Mo₅VCu₆AgO₂₄ (P1, no. 1) | r2SCAN+U | shear modulus 25 GPa | Young's modulus 67 GPa
Cd₂SeS (P3m1, no. 156) | Boltzmann equation in r2SCAN | share of the lattice thermal conductivity that is tunnelling between modes at 300 K by the Boltzmann equation in r2SCAN 0.71 % | ratio of the best direction's lattice thermal conductivity to the worst's at 300 K by the Boltzmann equation in r2SCAN 1.01 | lattice thermal conductivity in its worst direction at 300 K by the Boltzmann equation in r2SCAN 8.04 W/(m K) | mean width of the phonons, as a share of their frequency, at 300 K by the Boltzmann equation in r2SCAN 2.01 % | mean lattice thermal conductivity at 300 K by the Boltzmann equation in r2SCAN 8.11 W/(m K)
ZrNbN (P4/nmm), (110) surface | PBEsol | work function 3.7 eV
zinc-blende BeTe | Boltzmann equation in r2SCAN | share of the lattice thermal conductivity that is tunnelling between modes at 300 K by the Boltzmann equation in r2SCAN 0.23 % | ratio of the best direction's lattice thermal conductivity to the worst's at 300 K by the Boltzmann equation in r2SCAN 1.00 | lattice thermal conductivity in its worst direction at 300 K by the Boltzmann equation in r2SCAN 77.79 W/(m K) | mean width of the phonons, as a share of their frequency, at 300 K by the Boltzmann equation in r2SCAN 0.23 % | mean lattice thermal conductivity in r2SCAN at 300 K 77.8 W/(m K)